| Compound | Space group | Functional | V/N [Å3/atom] |
|---|---|---|---|
| MgScHf | P3m1, No. 156 | PET-MAD-S 1.6 (machine-learned potential) | 23 |
| Y2MgAl | P4/mmm | PET-OMAD-S (machine-learned potential) | 25 |
| Ag2TeCl6 | R-3, No. 148 | DFT (LDA) | 23 |
| Ba2MgAgAu4Zn4 | C2/m, No. 12 | r2SCAN+rVV10 | 22 |